First-principles data

Within r2SCAN meta-GGA, tetragonal Hf<sub>4</sub>Sr<sub>2</sub>PbBaO<sub>12</sub> in I4/mmm ((001) in-plane biaxial strain of -0.5%) is found to have an E<sub>strain</sub> of 0.842 meV atom⁻¹ and an average of the two in-plane principal stresses (tension taken as positive) of -2.110 GPa.